Computed values

## Cu₂GeO₃ in Imm2
r2SCAN + spin-orbit coupling results
remark: The undoped crystal's own electrons and holes change the coefficient by 10 μV/K or more up to 10²⁰ per cm³ at 300 K, up to 10²¹ at 600 K and up to 10²¹ at 900 K, and the second set's often at heavier doping and lower temperature too. Those values, of which some even have their sign reversed, hang on the gap, and on giving electrons and holes the same relaxation time. r2SCAN can close a real gap. HSE06 gives these bands a gap of 1.30 eV
S (undoped, 300 K): -77 uV/K
S (undoped, 600 K): -82 uV/K
S (undoped, 900 K): -92 uV/K

## MgAu2F8 in P21/c
r²SCAN results
F_vib including zero-point energy at 50 K: 53 meV per atom
F_vib including zero-point energy at 100 K: 50 meV per atom
F_vib including zero-point energy at 200 K: 36 meV per atom
F_vib including zero-point energy at 298 K: 13 meV per atom
F_vib including zero-point energy at 600 K: -96 meV per atom
F_vib including zero-point energy at 1000 K: -296 meV per atom